HfZrO4 (Pc), W on Hf's site next to a vacancy of O, polar orthorhombic phase, Hf and Zr in alternate (001) planes, charge +1, spin 1/2, on the O site with 2 Hf and 2 Zr at a mean 2.19 Å, about C1 symmetry, nucleus: Zr with 6 O at 2.06 to 2.23 Å, 3.41 Å from the atom with the most spin by HSE06 (remark: hardly checked against measurements for such a metal; the isotropic part is numerically unsure by about 3 MHz; the isotropic part lacks core polarization) → isotropic component of the ⁹¹Zr hyperfine tensor 14.9 MHz
monoclinic zirconium(IV) oxide, nearest-neighbor Al_Zr–V_O pair, charge +2, spin 1/2, on the O site with 3 Zr at a mean 2.09 Å, about C1 symmetry, nucleus: Zr with 7 O at 2.04 to 2.28 Å, 4.73 Å from the atom with the most spin by DD-PBE0 on HSE06 geometries (remark: the isotropic part is numerically unsure by about 3 MHz; the isotropic part lacks core polarization) → isotropic component of the ⁹¹Zr hyperfine tensor -3.54 MHz